Calculated properties

We ran HSE06 hybrid DFT on V_N-Hᵢ in beta-Si₃N₄ (space group P6₃/m) (on N bonded to 3 Si at 1.74 Å on average, magnetization 0 μB per cell at charge -2 and 1 μB per cell at charge -3) (remark: such values missed their lab check) and found that its emission bandwidth at 0 K for hole capture by a center of charge -3 is 0.63 eV.
We ran r2SCAN meta-GGA on In on Si's site next to Pt on Si's site in diamond cubic Si (space group Fd-3m) (net spin 1 μB at charge 0 and 0 μB at charge -1) (remark: such values missed their lab check) and found that its emission bandwidth at 0 K for hole capture by a center of charge -1 is 0.09 eV.
We ran r2SCAN meta-GGA on W_Hf-Hᵢ in baddeleyite-type HfO₂ (total magnetization (μB): 0 for q = +3, 1 for q = +2) (remark: the pair isn't bound at some charges; the host also self-traps holes; such values missed their lab check) and found that its emission bandwidth at 0 K for hole capture by a center of charge +2 is 0.51 eV.
We ran HISS on interstitial H in zinc-blende GaP (space group F-43m) (net spin 1 μB at charge 0 and 0 μB at charge -1, in a metastable form at charge -1) (remark: one charge is never the lowest (negative U); such values missed their lab check) and found that its photoluminescence linewidth at 0 K for recombination of a conduction-band electron with the defect in charge state 0 is 0.18 eV and its emission bandwidth at 0 K for hole capture by a center of charge -1 is 0.19 eV.
When N on O's site in hexagonal La2O3 (space group P-3m1) (net spin 0 μB at charge +7 and 1 μB at charge +6, in a metastable form at charge +7) is calculated with HISS (remark: it has rearranged away from the named sites; a lower electronic state was found; one charge is never the lowest (negative U); an unsure charge correction; such values missed their lab check), the photoluminescence linewidth at 0 K for recombination of a conduction-band electron with the defect in charge state +7 is 0.53 eV.
When a Rh_C center in cubic diamond (C) (total magnetization (μB): 0 for q = +1, 1 for q = 0) is calculated with DD-r2SCAN (remark: such values missed their lab check), the photoluminescence linewidth at 0 K for recombination of a conduction-band electron with the defect in charge state +1 is 0.24 eV and the emission bandwidth at 0 K for hole capture by a center of charge 0 is 0.26 eV.
We ran HISS on a F_O center in alpha-BeO (total magnetization (μB): 0 for q = -1, 1 for q = -2) (remark: one charge is never the lowest (negative U); such values missed their lab check) and found that its emission bandwidth at 0 K for hole capture by a center of charge -2 is 0.88 eV.
When a Pd_Ga center in GaAs (total magnetization (μB): 2 for q = -1, 1 for q = -2) is calculated with HISS (remark: the spin is unsure; such values missed their lab check), the photoluminescence linewidth at 0 K for recombination of a conduction-band electron with the defect in charge state -1 is 0.11 eV and the emission bandwidth at 0 K for hole capture by a center of charge -2 is 0.11 eV.
When an As_O center in monoclinic ZrO₂ (3-fold Zr-coordinated O site, mean distance 2.09 Å, total magnetic moment 1 μB for q = +6 and 0 μB for q = +5, metastable configuration for q = +5) is calculated with HSE06 hybrid DFT (remark: it has rearranged away from the named sites; one charge is never the lowest (negative U); an unsure charge correction; such values missed their lab check), the photoluminescence linewidth at 0 K for recombination of a conduction-band electron with the defect in charge state +6 is 0.57 eV.
When Al on Si's site next to Sn on Si's site in α-quartz SiO2 (space group P3221) (net spin 2 μB at charge +1 and 1 μB at charge 0, in a metastable form at charge 0) is calculated with DD-r2SCAN (remark: such values missed their lab check), the photoluminescence linewidth at 0 K for recombination of a conduction-band electron with the defect in charge state +1 is 0.69 eV.
We ran HISS on a Hᵢ center in rutile (TiO₂) (total magnetization (μB): 0 for q = +1, 1 for q = 0) (remark: depends on the cell's size; the host also self-traps holes; such values missed their lab check) and found that its emission bandwidth at 0 K for hole capture by a center of charge 0 is 0.60 eV.